CH3CHOH on the (111) face of rhodium precovered by N,N′-dimethylacetamidinate at 2.5 per nm², 1.57 nm² cell, Me-amd: N,N'-dimethylacetamidinate / r2SCAN+rVV10//rev-vdW-DF2 (remark: the same calculation in rev-vdW-DF2 missed its lab check on clean surfaces; the slab's lower magnetic state isn't used) / E_form (ref. CH4(g), H2O(g), H2(g)): 1.33 eV